Compound & Symmetry & Case & Theory & Remark & Result \\
\hline
GaGeSe & R$\bar{3}$m & - & vdW-DF3-opt2 & - & formation energy -0.36 eV/atom \\
HgZn3Se4 & P-43m & - & r²SCAN+rVV10 & - & volume 23.9 Å³/atom \\
alpha-Sb$_{2}$Te$_{3}$ & - & - & perturbation theory (r²SCAN) & - & electronic permittivity, as AMSET was given it 35.7 \\
Ba3Nb4O12 & Im-3m & temperature: 300 & Boltzmann equation in PET-OMat, on a structure that the potential relaxed and DFT didn't & without scattering by electrons or spins; metallic, and in good metals electrons carry most of the heat; the lattice part leaves out scattering by electrons, so may be too high & mean lattice thermal conductivity at 300 K by the Boltzmann equation in a learned potential 8.17 W/(m K); lattice thermal conductivity in its best direction at 300 K by the Boltzmann equation in a learned potential 8.17 W/(m K); lattice thermal conductivity in its worst direction at 300 K by the Boltzmann equation in a learned potential 8.17 W/(m K); ratio of the best direction's lattice thermal conductivity to the worst's at 300 K by the Boltzmann equation in a learned potential 1.00; mean lattice thermal conductivity with one isotope of each element at 300 K by the Boltzmann equation in a learned potential 8.20 W/(m K); lattice thermal conductivity along a at 300 K by the Boltzmann equation in a learned potential 8.17 W/(m K) \\
Ba$_{2}$InSe$_{5}$Sm & Cmc2$_{1}$ & - & HSE06 & 4f levels left out & calculated least direct gap 1.97 eV; calculated band gap with spin-orbit coupling 1.87 eV \\
K$_{3}$SbSe$_{4}$ & R3c & - & HSEsol & - & formation energy -0.96 eV/atom \\
Al$_{2}$MnSi & P2$_{1}$/c & - & r2SCAN & - & calculated band gap 0.34 eV \\
Al$_{2}$As$_{4}$Ca$_{3}$ & C2/c & - & Boltzmann equation in r²SCAN & - & share of the lattice thermal conductivity that is tunnelling between modes at 300 K by the Boltzmann equation in r2SCAN 12.07 %; ratio of the best direction's lattice thermal conductivity to the worst's at 300 K by the Boltzmann equation in r2SCAN 1.42; lattice thermal conductivity in its worst direction at 300 K by the Boltzmann equation in r2SCAN 1.62 W/(m K); mean width of the phonons, as a share of their frequency, at 300 K by the Boltzmann equation in r2SCAN 1.83 %; mean lattice thermal conductivity at 300 K by the Boltzmann equation in r2SCAN 2.07 W/(m K); mean lattice thermal conductivity in r2SCAN at 300 K in grains of 20 nm 1.16 W/(m K) \\
Ba8ZrNb19O36 & P4/mmm & - & r2SCAN & - & ratio of the second-greatest to the greatest of the three principal plasma energies 1; share of sunlight that a flat surface absorbs 64 %; transmittance of daylight through a film 10 nm thick 48 %; plasmonic quality −ε1/ε2 at 633 nm 0.00; reflectance at 633 nm 35 %; contrast of the reflectance between polarisations at 633 nm 8 points \\
BeCdSi2As4 & I-4 & - & AMSET without the carriers' screening of phonons (r²SCAN's bands fitted to HSE06's, with spin-orbit coupling) & - & share of polar phonons in the pure crystal's scattering of electrons at 600 K 89 %; ratio of the best axis's peak power factor with electrons at 600 K by AMSET to the worst axis's at that doping 1.2; peak power factor with electrons at 600 K by AMSET along the best axis 68.8 μW/(cm K²); conductivity with 10¹⁹ electrons per cm³ at 600 K by AMSET 152 S/cm; mobility with 10¹⁹ electrons per cm³ at 600 K by AMSET 95 cm²/(V s) \\
O$_{8}$P$_{4}$ & C2/c & - & HSE06+D3 & - & formation energy -1.87 eV/atom \\
CoMnSi$_{4}$ & I4/m & - & r2SCAN & - & magnetic moment 0.14 μB/atom \\
SrZnPF & P4/nmm & - & HSE06 & - & calculated band gap 1.71 eV \\
MnTi2S6 & P-3m1 & wavelength: 155 & HSE06 & - & refractive index at 155 nm on HSE06's bands 1.21; birefringence at 155 nm on HSE06's bands 0.512 \\
CrMnO$_{4}$ & Cmcm & - & HSE06 & - & birefringence at 193 nm on HSE06's bands 0.246; refractive index at 193 nm on HSE06's bands 1.90 \\
CaPdSn & Pnma & - & r²SCAN+rVV10 & - & volume 22.3 Å³/atom \\